[DFT-r2SCAN] Pd₃CsSe₃ (Fmmm, No. 69): density = 5.93 g/cm³, energy above competing phases = 122 meV/atom, cohesive energy = 3.49 eV/atom, states at Fermi level = 0.44 per eV per atom
[DFT-r2SCAN] PbNi₄Ta (Cmcm, No. 63): density = 11.15 g/cm³, energy above competing phases = 38 meV/atom, cohesive energy = 5.09 eV/atom, states at Fermi level = 0.31 per eV per atom
[r2SCAN+rVV10] Na₆SeS₅ (P321, No. 150): density = 2.39 g/cm³, energy above competing phases = 4 meV/atom, cohesive energy = 3.08 eV/atom
[r2SCAN+U] CuSc2Ti5O14 (P-1): density = 3.96 g/cm³, energy above competing phases = 44 meV/atom
[r2SCAN+rVV10] CuAsO₂ (Pbcm, No. 57): density = 5.10 g/cm³, energy above competing phases = 87 meV/atom, cohesive energy = 4.15 eV/atom
[DFT-r2SCAN] CdZn3SeS3 (Cm): density = 4.64 g/cm³, energy above competing phases = 31 meV/atom, cohesive energy = 3.01 eV/atom
[DFT-r2SCAN] V₃BiSr₄Rb₄O₁₆ (P1, No. 1): density = 4.68 g/cm³, cohesive energy = 5.14 eV/atom
[DFT-r2SCAN] RuV₃ (Fm-3m, No. 225): density = 8.03 g/cm³, energy above competing phases = 18 meV/atom, cohesive energy = 5.38 eV/atom, states at Fermi level = 0.51 per eV per atom
[DFT-r2SCAN] V₃IrO₉ (P-31c, No. 163): density = 3.52 g/cm³, energy above competing phases = 22 meV/atom, cohesive energy = 5.74 eV/atom
[DFT-r2SCAN] Ti6Ta2Co17Al6Si (Fm-3m): density = 7.77 g/cm³, energy above competing phases = 17 meV/atom, cohesive energy = 5.23 eV/atom, states at Fermi level = 0.31 per eV per atom
[DFT-r2SCAN] AlNiLi₂ (F-43m, No. 216): density = 3.25 g/cm³, energy above competing phases = 145 meV/atom, cohesive energy = 3.04 eV/atom, states at Fermi level = 0.43 per eV per atom
[DFT-r2SCAN] Sr₃B₂N₄ (Fd-3m, No. 227): density = 3.79 g/cm³, energy above competing phases = 14 meV/atom, cohesive energy = 5.38 eV/atom; vs measured: Sr3B2N4 (α, cubic, Im-3m): density = 3.8 g/cm³ (calculated from X-ray cell)
[DFT-r2SCAN] Ti₂CaSrO₆ (Cmcm, No. 63): density = 4.59 g/cm³, cohesive energy = 6.46 eV/atom
[DFT-r2SCAN] W₂Rb₃O₈ (P-1, No. 2): density = 5.23 g/cm³, energy above competing phases = 62 meV/atom, cohesive energy = 5.37 eV/atom
[r2SCAN+rVV10] CaBi2S4 (R-3m): density = 5.48 g/cm³, energy above competing phases = 37 meV/atom, cohesive energy = 3.78 eV/atom
[DFT-r2SCAN] Hf₄TlC₂Bi₃ (R-3m, No. 166): density = 11.82 g/cm³, energy above competing phases = 24 meV/atom, cohesive energy = 5.55 eV/atom, states at Fermi level = 0.30 per eV per atom
[DFT-r2SCAN] Al₁₂Ag₁₃LaO₂₆ (R-3, No. 148): density = 6.33 g/cm³, cohesive energy = 5.17 eV/atom
[DFT-r2SCAN] CaCoO2 (R-3m): density = 4.79 g/cm³, energy above competing phases = 112 meV/atom, cohesive energy = 5.22 eV/atom
[DFT-r2SCAN] Ta₂Al₂LaSr₃O₁₂ (P-4m2, No. 115): density = 7.06 g/cm³, energy above competing phases = 63 meV/atom, cohesive energy = 6.65 eV/atom, states at Fermi level = 0.24 per eV per atom
[r2SCAN+rVV10] Ta₂IrRhTe₄ (P-1, No. 2): density = 10.00 g/cm³, cohesive energy = 5.42 eV/atom, states at Fermi level = 0.152 per eV per atom
[r2SCAN+rVV10] α-antimony(III) telluride: density = 6.33 g/cm³, energy above competing phases = -36 meV/atom, cohesive energy = 2.75 eV/atom; vs measured: density = 6.47 g/cm³ (trigonal), cohesive energy = 2.53 eV per atom (heats of formation)
[DFT-r2SCAN] KFe10Ge4As (P4/m): density = 6.60 g/cm³, energy above competing phases = 174 meV/atom, cohesive energy = 4.09 eV/atom, states at Fermi level = 0.48 per eV per atom
[DFT-r2SCAN] HfPbO₄ (P2₁2₁2, No. 18): density = 9.67 g/cm³, energy above competing phases = 32 meV/atom, cohesive energy = 5.77 eV/atom
[DFT-r2SCAN] TaVO4 (I41md): density = 7.42 g/cm³, energy above competing phases = -35 meV/atom, cohesive energy = 6.94 eV/atom
[DFT-r2SCAN] CuNiP₆ (Pn-3, No. 201): density = 4.11 g/cm³, energy above competing phases = 84 meV/atom, cohesive energy = 3.78 eV/atom, states at Fermi level = 0.37 per eV per atom
[DFT-r2SCAN] Ta₃Tl₂HS₆ (P6₃/mcm, No. 193): density = 7.78 g/cm³, energy above competing phases = 6 meV/atom, cohesive energy = 5.02 eV/atom, states at Fermi level = 0.21 per eV per atom
[r2SCAN+rVV10] SnGe₄Si (P4₂/n, No. 86): density = 4.94 g/cm³, energy above competing phases = 120 meV/atom, cohesive energy = 3.97 eV/atom
[r2SCAN+rVV10] In₄SeS₄ (Cm, No. 8): density = 4.95 g/cm³, energy above competing phases = 29 meV/atom, cohesive energy = 3.55 eV/atom
[DFT-r2SCAN] GaSi3C3N (Amm2): density = 4.03 g/cm³, energy above competing phases = 62 meV/atom, cohesive energy = 5.94 eV/atom
[DFT-r2SCAN] V₂LaN₄ (Cmcm, No. 63): density = 6.47 g/cm³, energy above competing phases = 222 meV/atom, cohesive energy = 5.72 eV/atom, states at Fermi level = 0.34 per eV per atom
[DFT-r2SCAN] Y₃N₂F₃ (R-3m, No. 166): density = 5.14 g/cm³, energy above competing phases = 162 meV/atom, cohesive energy = 6.12 eV/atom
[DFT-r2SCAN] barium nitridoborate (Ba₃B₂N₄) (P2₁2₁2₁, No. 19): density = 4.66 g/cm³, energy above competing phases = -135 meV/atom, cohesive energy = 5.41 eV/atom